According to transition-state theory on r2SCAN+rVV10, the etch step (*O)3SiF + CHF3(g) → (*O)2SiF2 + *OCHF2 (CHF3 breaking the Si-O back bond) on α-cristobalite SiO2(101) surface with a coverage of 4.9 F/nm² (in-plane cell area of 1.63 nm²) (remark: this method missed its lab check on barriers) has a log10 of the elementary-step rate per free surface site in s⁻¹ from the gas at p = 1 Torr and T = 25 °C of -41.2, a log10 of the elementary-step rate per free surface site in s⁻¹ from the gas at p = 1 Torr and T = 250 °C of -22.6, a log10 of the elementary-step rate per free surface site in s⁻¹ from the gas at p = 1 Torr and T = 600 °C of -12.5, a log10 of the rate constant in s⁻¹ for reaction from the adsorbed state at 25 °C of -35.1, a log10 of the rate constant in s⁻¹ for reaction from the adsorbed state at 250 °C of -15.0 and a log10 of the rate constant in s⁻¹ for reaction from the adsorbed state at 600 °C of -4.3.